At the HSE06 on r²SCAN geometries level, 3C-SiC (F-43m) with Al on 3.12% of the C sites (1.5×10²¹ cm⁻³) (periodic array of neutral dopants, at the undoped r2SCAN lattice, no spin-orbit coupling) (remark: not checked against measurements) shows a magnetic moment per dopant of 1 μB, a magnetic moment on Al of 0.14 μB and a magnetic moment on Al's neighbors of 0.20 μB.

According to r²SCAN-D4/SMD//B3LYP-D4 with no outer waters and a literature proton hydration energy, the aqueous half-reaction [MoOF3(OH)(H2O)] + e⁻ ⇌ [MoOF3(OH)(H2O)]⁻ (remark: the same calculation in ωB97M-V/SMD missed its lab check; the method's mean absolute error on like measurements is 0.26 V) has a standard reduction potential vs SHE of 0.20 V.

According to r²SCAN on r²SCAN+rVV10 geometries, the reaction Ga-O + H2O → Ga-OH + H-O of one molecule with one Ga-O bond in Ga<sub>2</sub>O<sub>3</sub> in non-crystalline form (scissile bond of 1.79 Å chosen to give a low-energy product, attacked Ga center 4-fold coordinated by O, departing O 2-fold by Ga with a bond angle of 103°) (remark: not checked against measurements; a learned potential made the glass; other bonds change too; the search is unsure in glasses with a metal) has an energy of the molecule beside the bond before it reacts (relative to the free gas and the empty glass) of -0.76 eV.

According to HSE, interstitial Si in diamond-cubic Ge (space group Fd-3m) (charge +2) (remark: from a small supercell, whose images affect the defect strongly) has an on-site force constant of Si (in any direction) of 4.3 eV/Å².

At the DD-r²SCAN level, the Al<sub>Zn</sub>–Li<sub>Zn</sub> pair in indium gallium zinc oxide (InGaZnO<sub>4</sub>) (space group P2/m, monoclinic) (ordered cation arrangement, most stable geometry at each charge q) (remark: the supercell may bias an open shell's anisotropy; not checked against measurements) shows a lowest principal value of the elastic dipole (positive if it expands the crystal) (charge +1, Fermi level at the valence band top) of -9.6 eV, a middle principal value of the elastic dipole (positive if it expands the crystal) (charge +1, Fermi level at the valence band top) of -7.3 eV and a highest principal value of the elastic dipole (positive if it expands the crystal) (charge +1, Fermi level at the valence band top) of 0.2 eV.

At the r²SCAN+rVV10 level, Dy-doped, O-deficient tetragonal HfO<sub>2</sub> (P42/nmc) with Dy on 12.5% of cation sites and compensating vacancies on 3.12% of O sites (cell and ions relaxed to zero stress, single Hf<sub>28</sub>Dy<sub>4</sub>O<sub>62</sub> SQS cell) (remark: the tetragonal cell is distorted, and is tetragonal only on average) shows a density of 10.300 g/cm³.

At the ωB97M-V//ωB97X-D3(BJ) level, the reaction of TiF<sub>4</sub> with SiHCl<sub>3</sub> to form Ti(SiCl<sub>3</sub>)F<sub>3</sub> and HF in the gas phase (remark: not checked against measurements) shows an activation enthalpy at 298 K (from separated reactants, singlet path) of 221.6 kJ/mol.

At the ωB97M-V//ωB97X-D3(BJ) level, gaseous WS (name: tungsten monosulfide) (remark: a ground state's spin is unsure) shows a ground-state spin multiplicity of 3.

At the r²SCAN level, S replacing Al at the coincidence heterointerface of Al<sub>3</sub>Sc(111) and the N-terminated (111) face of TiN (on the most strongly compressed Al site, 0.87 nm²/solute, 1:4 matched surface cells, rotated 0°, TiN strained by -3.4%/-3.4%) (remark: not checked against measurements; an idealized interface, with no sites tried inside the TiN) shows a segregation energy from a substitutional site in bulk Al3Sc (negative if bound) of -0.52 eV.

According to ωB97M-V//r²SCAN+rVV10, the reaction [C5H9O2]* + MoO2Cl2 → Cl* + [C5H9O2]MoO2Cl at a full inhibitor layer of pivalic acid (bound by tBuCOOH + OH* → C5H9O2* + H2O; 3.6 per nm²), less one molecule per cell, on amorphous Al2O3 with 7.2 OH per nm² (1.11 nm² cell) (remark: not checked against measurements; one patch of a glass that a learned potential made; the slab has a lower form) has a reaction energy (from the separated reactants to the separated products) of 1.15 eV.

At the HSE06 (partly with r²SCAN force constants) + T-matrix and Boltzmann transport level, the Mo<sub>In</sub> defect in c-diindium trioxide (In site with C2 symmetry, charge state +3, free-carrier scattering neglected, defect concentration 1 × 10²⁰ cm⁻³) (remark: the same calculation in r2SCAN missed its lab check on dopants that give free carriers; the defect's scattering is probably a little low) shows a mean phonon-defect scattering rate (0.5 THz) of 0.092 ns⁻¹, a mean phonon-defect scattering rate (1 THz) of 1.4 ns⁻¹, a mean phonon-defect scattering rate (1.5 THz) of 6.7 ns⁻¹, a mean phonon-defect scattering rate (2 THz) of 24 ns⁻¹, a mean phonon-defect scattering rate (3 THz) of 130 ns⁻¹ and a mean phonon-defect scattering rate (4 THz) of 130 ns⁻¹.

According to PBEsol ΔSCF on r²SCAN+rVV10 geometries, a C atom (in CH3Cl2Si; bonded to 3 H and Si) of reacted SiMeCl3 (split into CH3Cl2Si (on Co and Si) and Cl (on Co and Si)) on clean CoSi<sub>2</sub>(111) surface with Si–Co–Si trilayer termination (areal coverage of 0.91 per square nanometer) (remark: its lab check passed, but had no case like this; other products may be lower) has a core-level C 1s binding energy (from the Fermi level, calibrated to one measured line) of 283.90 eV.

At the HSE level, Chevrel LiMo<sub>6</sub>Se<sub>8</sub> (crystal structure from r2SCAN) shows a product ρλ of resistivity and mean free path (constant mean free path, along a) of 42.0 ×10⁻¹⁶ Ω m², a product ρλ of resistivity and mean free path (constant mean free path, along c) of 59.9 ×10⁻¹⁶ Ω m² and a product ρλ of resistivity and mean free path (constant mean free path, from the conductivity's mean over directions) of 46.6 ×10⁻¹⁶ Ω m².

At the transition-state theory on HSE06-D3(BJ)//r²SCAN+rVV10 level, the etch step HBr(g) → Br (on 1 Si) + H (on 1 N) (HBr splitting its H-Br bond, starting over Si and N) on pristine β-Si<sub>3</sub>N<sub>4</sub>(10-10) (A<sub>cell</sub> = 1.32 nm²) (remark: not checked against measurements) shows a log10 of the rate constant of crossing the barrier in s⁻¹ (from the adsorbed state, 25 °C) of 8.4, a log10 of the rate constant of crossing the barrier in s⁻¹ (from the adsorbed state, 250 °C) of 10.1 and a log10 of the rate constant of crossing the barrier in s⁻¹ (from the adsorbed state, 600 °C) of 11.1.

According to r²SCAN+rVV10, Si(100) 2×1 with both atoms of every dimer bearing one H, after 3.4 HCl per nm² have adsorbed (1.18 nm² slab cell) (remark: a rebuilt layer, which a real surface needn't reach; this method missed its lab check on level shifts) has a highest occupied level of the slab (relative to vacuum) of -5.74 eV and a lowest unoccupied level of the slab (relative to vacuum) of -4.15 eV.

At the rev-vdW-DF2 level, benzotriazole adsorbed on TiN(111), with a full layer of O in the places of the next N, and H on one O in three (molecular adsorption, coverage 1.08 nm⁻²) (remark: not checked against measurements; an idealized termination) shows an adsorption energy (negative if bound) of -0.97 eV.

At the HSE06 on r²SCAN geometries level, an O atom (bonded to 1 In, 1 Ga and 1 Zn; 2.83 Å from the defect) at an O vacancy holding one H (charge -1; as H on metal; the missing O was bonded to 3 Ga; nearest metals Ga at 1.4 Å, In at 2.1 Å, Zn at 2.4 Å, Ga at 3.3 Å and Ga at 3.4 Å) in amorphous In-Ga-Zn oxide (In:Ga:Zn = 1:3:2) (remark: such values missed their lab check; a learned potential made the glass; metals trap two of the electrons, and in HSE06 such forms are almost never as stable as charge +1) shows a quadrupole coupling C_Q of ¹⁷O of 5.04 MHz.

At the DD-RSH-CAM level, the Cr<sub>Al</sub> defect in YAl<sub>3</sub>N<sub>4</sub> (space group Cm, monoclinic) (ordered-alloy cell, site 2a, N coordination number 4, mean interatomic distance to these N atoms 1.95 Å) shows a distance from the Cr atom to its nearest neighbour, N (charge +3) of 1.70 Å, a displacement of the Cr atom from the lattice site (charge +3) of 0.26 Å, a distance from the Cr atom to its nearest neighbour, N (charge +1) of 1.79 Å, a displacement of the Cr atom from the lattice site (charge +1) of 0.05 Å, a distance from the Cr atom to its nearest neighbour, N (charge 0) of 1.91 Å and a displacement of the Cr atom from the lattice site (charge 0) of 0.09 Å.

According to B3LYP-D4/C-PCM, the first transition state in the aqueous cleavage of the Si-N bond of Si(OH)3-NHSiH3 (a cluster model of silicon nitride) by water (3 further explicit waters, in pure water, associative path; at this point: Si-O forms and 2 H transfers) has a Si-N distance (bond to the leaving group) of 1.937 Å, a magnitude of the imaginary frequency of 860 cm-1, a Si-O distance (forming bond) of 2.083 Å and an angle between the forming bond and the bond to the leaving group of 175 degrees.

At the HSE06-D3(BJ)//r²SCAN+rVV10 level, the reaction Si2H6(g) + H* → SiH3* + SiH4(g) (exchange with a surface group; the molecule's Si atom bonds to the surface group's H atom, and the rest of the molecule stays on the surface) at a surface P atom on (001)-oriented InP (2×2 surface, H-covered) (one H on each dimer, 1.39 nm² cell) (remark: not checked against measurements) shows an activation barrier (from the adsorbed state) of 1.90 eV, a transition-state energy (relative to the separated reactants) of 1.24 eV, a reverse barrier (from the adsorbed products) of 1.40 eV and an overall barrier (largest rise from any state to a later one, desorption included) of 1.90 eV.

At the CCSD(T)//ωB97X-D3(BJ) level, the gas-phase dissociative ionization e⁻ + InH2Et → InH2 + C2H5⁺ + 2 e⁻ (remark: not checked against measurements) shows a thermochemical threshold energy at 0 K of 10.62 eV.

At the optB88-vdW//r²SCAN+rVV10 level, the reaction Ru(dmpd)2 → Ru(dmpd)* + dmpd* (with further changes of bonds; Ru(dmpd)2 = bis(2,4-dimethylpentadienyl)ruthenium) on bare C54-TiSi<sub>2</sub>(001) slab (in-plane cell area 1.57 nm²) (remark: r2SCAN+rVV10 missed its lab check on barriers; a higher saddle may lie on the way; crowded by its periodic images; includes a rearrangement of the surface; other bonds change too; the adsorbed molecule has a nearly broken bond; the saddle may be that of another motion; the slab has a lower form) shows an activation barrier (from the adsorbed state) of 1.65 eV.

According to LAK on r²SCAN geometries, an O atom (bonded to 1 Ga and 3 Zn; 2.85 Å from the defect) at an O vacancy (charge 0; the missing O was bonded to 2 Ga and 2 Zn; nearest metals Ga at 1.4 Å, Ga at 1.6 Å, Zn at 2.1 Å, Zn at 2.5 Å and Zn at 3.3 Å) in amorphous multicomponent oxide with In, Ga and Zn cations in a mole ratio of 1:3:6 (remark: such values missed their lab check; a learned potential made the glass) has a quadrupole coupling C_Q of ¹⁷O of -1.56 MHz.

At the PBE0-D3(BJ)//ωB97X-D3(BJ) level, the gas-phase DEA channel Ni(C<sub>2</sub>H<sub>4</sub>)(CO)<sub>2</sub> + e⁻ → Ni(C<sub>2</sub>H<sub>4</sub>)(CO)⁻ + CO (remark: not checked against measurements; the double hybrid and the other functionals disagree) shows a thermochemical threshold energy at 0 K of 1.19 eV.

According to PBE0-D3(BJ), the gas-phase reaction ZnH(vinyl) → Zn + C2H4 has a magnitude of the transition state's imaginary frequency of 1110 cm-1, a Zn-H distance in the transition state (breaking bond) of 1.762 Å, a Zn-C distance in the transition state (breaking bond) of 1.970 Å and a C-H distance in the transition state (forming bond) of 1.853 Å.

According to r²SCAN, Sn at the coincidence interface of Cu(111) with Ti(0001) (one solute atom per 0.66 nm², matched at 4:3 surface cells, rotated by 30°, Ti strained by -0.6% and -0.6%) (remark: this method missed its lab check; an idealized interface, with no sites tried inside the Ti; the conductor would break within itself first) has a Rice-Wang change in the work of separation per solute atom (negative if embrittling) (solute on the Ti fracture surface) of -1.23 eV and a change in the work of separation per area (solute on the Ti fracture surface) of -0.30 J/m².

According to HSE06 on r²SCAN geometries, the 90° Shockley partial in aluminum monophosphide (AlP) (space group F-43m, cubic) (Burgers vector 1/6⟨112⟩, line along ⟨110⟩, glide plane (111), core structure: glide set, with the single-period reconstruction, dipole array with cores 19 Å apart) (remark: not checked against measurements; the cell has little or no gap, so it may not be converged) has a line energy (core, elastic and stacking fault parts, mean of the Al and P cores) of 0.720 eV/Å.

At the transition-state theory on optB88-vdW//r²SCAN+rVV10 level, MoO2Cl2 adsorbed on a full inhibitor layer of HCOOH (bound by HCOOH → CHO2* + ½ H2; 7.2 per nm²), less one molecule per cell, on bare Mo(110) (1.54 nm² cell) (remark: not checked against measurements; with estimated vibrations) shows a Arrhenius activation energy of molecular desorption (400 °C) of 1.81 eV, a log10 of the rate constant of molecular desorption in s⁻¹ (250 °C) of 0.7, a log10 of the rate constant of molecular desorption in s⁻¹ (400 °C) of 4.6 and a log10 of the rate constant of molecular desorption in s⁻¹ (550 °C) of 7.1.

At the ωB97M-V//ωB97X-D3(BJ) level, the gas-phase ion-pair formation e⁻ + Ga(allyl) → Ga⁺ + allyl⁻ + e⁻ (remark: not checked against measurements) shows a thermochemical threshold energy at 0 K of 7.68 eV.

At the HSE level, wurtzite GaN with B on 12.5% of the cation sites (stress-free, one quasi-random Ga42B6N48 cell, single domain) (remark: the same calculation in r2SCAN+rVV10 missed its lab check; functionals disagree widely) shows a piezoelectric constant d33 of 1.3 pm/V and a piezoelectric constant d33,f of a clamped film (along c) of 0.90 pm/V.

At the r²SCAN + T-matrix and Boltzmann transport level, the Mo<sub>C</sub> defect in diamond (carbon) (q = -1, 1 unpaired spin, without phonon-carrier scattering) (remark: this method missed its lab check on dopants that give free carriers; leaves out scattering by the defect's spin or reorientation; rough, as it's largely extrapolated to long waves; rough, as its electronic state depends on the k-points; the force constants are rough) shows a lattice thermal conductivity at 300 K (1e21 defects/cm³) of 115 W/(m K).

According to r²SCAN, Cl on the Si site at the (110) twin boundary in MnP-type NiSi (preferred segregation site, areal solute density 1/0.68 nm⁻²) has a shortest Cl-Ni distance from the solute of 2.25 Å, a shortest Cl-Si distance from the solute of 2.83 Å, a Bader charge of the Cl solute of -0.58 e and a Voronoi volume of the Cl solute of 14.0 Å³.